First-principles data

DFT-r2SCAN predicts that the C8Hf10PdS4(001) surface (P2/m, no. 10) has a γ_surf of 0.54 J m-2.